Computed values

triclinic YCuW2O8 (space group P-1), holes by r2SCAN + spin-orbit coupling (remark: The undoped crystal's own electrons and holes change the coefficient by 10 μV/K or more up to 10¹⁸ per cm³ at 900 K, and the second set's often at heavier doping and lower temperature too. Those values hang on the gap, and on giving electrons and holes the same relaxation time. r2SCAN usually makes a gap too narrow. HSE06 gives these bands a gap of 2.35 eV) → Seebeck coefficient at 900 K and a carrier concentration of 1e+18 cm⁻³ 508 uV/K, Seebeck coefficient at 900 K and a carrier concentration of 1e+19 cm⁻³ 582 uV/K, Seebeck coefficient at 900 K and a carrier concentration of 1e+20 cm⁻³ 387 uV/K, Seebeck coefficient at 900 K and a carrier concentration of 1e+21 cm⁻³ 189 uV/K
Hf3O3N2 (space group Cm), at 600 K by r²SCAN → cubic-to-harmonic force ratio in percent at classical thermal displacements 17, 4ph percentage of the scattering rate of heat-carrying modes 9, percentage contribution of tunneling to thermal conductivity 8
orthorhombic Ba2ZnHfS5 (space group Cmc21) by r2SCAN+rVV10 and r2SCAN → C44 21.5 GPa, C55 38.2 GPa, C66 35.2 GPa
orthorhombic Zn2TaN3 (space group Cmc21) by r²SCAN (remark: signs depend on the cell's orientation) → piezoelectric coefficient e15 -0.14 C/m2, piezoelectric coefficient e24 -0.26 C/m2, piezoelectric coefficient e31 -0.04 C/m2, piezoelectric coefficient e32 -0.37 C/m2, piezoelectric coefficient e33 0.75 C/m2